crystal & space group & system & theory & remark & result & experiment \\
\hline
KInH & R$\bar{3}$m & Sr$_{\mathrm{K}}$ defect, 1/8 substitution & r2SCAN & doubtful & substitution energy 0.08 eV & - \\
HfMn$_6$Sn$_6$ & P6/mmm & - & PBEsol & - & volume 16.6 Å³/atom & - \\
Na & Im-3m & (111) surface, 19.3 Å film & PET-MAD-S 1.6 (machine-learned potential) & - & surface energy 0.29 J/m2 & Na (bcc, Im-3m): mean surface energy = 0.273 J/m² (polycrystal, ultrasonic measurement) \\
Y$_2$Ge$_3$ & Immm & neutral Y$_{\mathrm{i}}$ defect, 25-atom simulation cell, Y-rich chemical potentials & LDA & doubtful: it includes the strain energy of another functional's geometry & formation energy 0.84 eV & - \\
Au$_4$InSnSb$_2$ & Fmmm & - & r2SCAN & - & density of states within about 0.4 eV of the Fermi level 0.413 states/eV per atom & - \\
Ta$_5$Nb$_4$Pt & - & slab model of the (110) surface, parent-cubic {110} orientation, thickness of about 9 Å, with replacement of the outermost niobium by hafnium & BEEF-vdW & - & work function 4.64 eV & - \\
LaGaTeS & Pm & - & PET-MAD-S 1.6+D3(BJ) (machine-learned potential) & - & bulk modulus 47 GPa & - \\
ordered GeS$_{0.25}$Te$_{0.75}$ & Cm & neutral v$_{\mathrm{Te}}$ defect (site 1 of 4), 32 atoms per supercell, pure elements as reference & r2SCAN+rVV10 & - & formation energy 1.98 eV & - \\
zinc-blende AlAs & - & Cl$_{\mathrm{As}}$ defect, 1/27 substitution & HSE06 & doubtful & substitution energy 2.40 eV & - \\
NiAgCu$_2$Al$_6$ & Cm & neutral Ag$_{\mathrm{Al}}$ defect (site 3 of 6), 30 atoms per supercell, pure elements as reference & PET-OMat-S (machine-learned potential) & - & formation energy 0.17 eV & - \\
Cu$_5$Al$_{11}$ & P4mm & - & HSE06 & - & density of states within about 0.4 eV of the Fermi level 0.277 states/eV per atom & - \\
YAgS$_2$ & C2 & (100) facet, 13.3-Å-thick slab & PBEsol & - & surface energy 0.56 J/m2 & - \\
ordered ZnSi$_{0.75}$Ge$_{0.25}$O$_3$ & R3 & - & SCAN+rVV10 & - & electron effective mass 0.32 m_e & - \\
Mg$_4$Rh$_8$Al$_3$Si & Pm$\bar{3}$m & - & MS-B86bl & doubtful: it includes the strain energy of another functional's geometry & energy of mixing from MgRh2Si and MgRh2Al in the Fm-3m structure -27.34 meV/atom & - \\
V$_3$Mo$_2$Ru & P4/mmm & (101) facet, 11.4-Å-thick slab & HSE06 & - & work function 3.76 eV & - \\
ordered PtS$_{0.75}$Se$_{1.25}$ & - & neutral v$_{\mathrm{Se}}$ defect (site 3 of 5) in a sheet, 36 atoms per supercell, pure elements as reference & r2SCAN & - & formation energy 2.11 eV & - \\